Simulation summary

Q: What does r2SCAN meta-GGA give for ordered Sc4.5Al1.5N (#164) ((0001)-plane biaxial strain: +3%)?
A: The calculated bandgap is 0.00 eV.

Q: What does HSEsol give for Ni3SnS4 (#215)?
A: The calculated bandgap is 0.00 eV.

Task: estimate the HSE06 hybrid DFT result for MnLi2Cl4 (#121) (spin-parallel state).
Answer: calculated bandgap 5.77 eV

Task: estimate the AM05 result for GaNaPH (#186).
Answer: calculated bandgap 1.90 eV

Q: What does PBEsol+DMFT give for Rh8Fe2ZrHfMg4 (#139)?
A: The calculated bandgap is 0.00 eV.

Task: estimate the WC result for D03 Fe3Ge (+1.5% uniaxial deformation along [111]).
Answer: calculated bandgap 0.00 eV

Task: estimate the vdW-DF result for V2LaO6 (#12).
Answer: calculated bandgap 0.00 eV

Task: estimate the EV93 result for CdTeMoO6 (#113) (+3% [110] uniaxial strain, lateral dimensions fixed).
Answer: calculated bandgap 3.25 eV
Experiment gives unstrained CdTeMoO6 (tetragonal, P-421m) a band gap of 3.59 eV.

Task: estimate the DFT-LDA result for Re5Mo3 (#123) (constrained to the Mo3Cr5 lattice).
Answer: calculated bandgap 0.00 eV

Task: estimate the GGA-PBEsol result for Ca2AlGaN2 (I-4m2).
Answer: calculated bandgap 0.00 eV

Q: What does optB88-vdW give for Bi9Cd4Sr9 (#55) ((010) biaxial strain, ε_∥ = +2%, ε_⊥ = 0)?
A: The calculated bandgap is 0.00 eV.

Q: What does r2SCAN meta-GGA give for ordered Co3Al2.5Ga1.5 (#6) (Pm-ordered, unlike-pair fraction 75%)?
A: The calculated bandgap is 0.00 eV.

Q: What does TASK give for SnAs4Se7 (#164)?
A: The calculated bandgap is 0.57 eV.

Task: estimate the r2SCAN meta-GGA result for GeSn6C (#38).
Answer: calculated bandgap 0.00 eV

Task: estimate the PBEsol+DMFT result for MoSc3N4 (#13).
Answer: calculated bandgap 0.00 eV

Task: estimate the rVV10 result for C32H22Br2O2 (#2) (at a pressure of 2 GPa).
Answer: calculated bandgap 2.29 eV